Calculated properties

tetragonal (P42/nmc) Hf0.5Zr0.5O2 with N on 3.12% of the anion sites and compensating vacancies on 1.56% of the O sites, clamped to the polar phase's (001) plane at 0% biaxial strain, in its own lowest orientation, one quasi-random Hf16Zr16O61N2 cell
functional: PBEsol
remark: not checked against measurements
length of the longest pseudocubic cell edge: 5.239 angstrom